First-principles data

CuAgAl₂O₄ (space group P-6m2, hexagonal), 1/1 superlattice | GGA-PBEsol | shear modulus (Hill average) 70.78 GPa | Young's modulus (Hill average) 187.3 GPa | highest zone-centre vibration of the computed cell 809.2 cm⁻¹ | Poisson's ratio (Hill average) 0.323
Cd6SSe2Te3 (space group P3m1) | GGA-PBEsol | shear modulus (Hill average) 13.84 GPa | Young's modulus (Hill average) 37.76 GPa | elastic constant C11 65.21 GPa | elastic constant C12 38.86 GPa | elastic constant C13 33.33 GPa | elastic constant C33 75.68 GPa